Calculated properties

Crystal & Case & Method & Remark & ΔE$_{onset}$ (O K-edge XAS, relative to the same atom without the defect) [eV] & O K-edge XAS centroid shift vs. the same atom in the defect-free structure [eV] \\
\hline
amorphous InGaZnO4 & O atom (of a hydroxyl; neighbours Ga at 2.02 Å (which has 5 O), In at 2.28 Å (6 O), In at 2.33 Å (5 O); H at 0.983 Å; 0.98 Å from the defect) at interstitial H (charge +1; as a hydroxyl; nearest metals In at 2.5 Å, In at 2.7 Å, In at 2.7 Å, Ga at 2.7 Å and Ga at 2.8 Å) & r2SCAN with a full core hole & such values missed their lab check; a learned potential made the glass & 1.93 & 1.04 \\